DFT results

1. free-standing (001) slab of tetragonal (P42/nmc) Hf0.5Zr0.5O2 with 6 cation layers, indices based on a 3.6 × 3.6 × 5.2 Å unit cell, layered Hf/Zr ordering, 2 adsorbed H2O per face, 26 Å² surface cell: LDA on r2SCAN+rVV10 geometries (remark: not checked against measurements; it may have no barrier to the lower form; only metastable) E_form from bulk monoclinic P21/c and free molecular H2O at 0 K -34.5 meV per cation
2. m-ZrO2 (010) slab in vacuum (P21/c, 6 cation layers), H2O uptake: 4 per 27 Å² per face: PBEsol on r2SCAN+rVV10 geometries (remark: not checked against measurements) E_form from bulk monoclinic P21/c and free molecular H2O at 0 K -305.7 meV per cation
3. freestanding polar orthorhombic (Pmn2_1) HfO2 (110) slab with 5 cation layers, indexed in a 3.4 × 5.1 × 3.8 Å basis, double-sided H2O adsorption, 2 per side per 47 Å² cell: r2SCAN on r2SCAN+rVV10 geometries (remark: not checked against measurements) E_form from bulk monoclinic P21/c and free molecular H2O at 0 K 239.2 meV per cation, energy of the parent bulk crystal relative to the bulk monoclinic (P21/c) phase 125.0 meV per cation